Computed values

When Bi2Hg5Si4F36 [P-3, No. 147] is calculated with DFT (r2SCAN), the static dielectric constant is 7.